Simulation summary

According to rev-vdW-DF2, Al(CH3CH(CH2)CH3)(Me-amd) adsorbed on Al/Cu-terminated θ-CuAl2(101) (Me-amd: N,N'-dimethylacetamidinate) has a largest C-N bond length inside the adsorbate of 1.48 angstrom.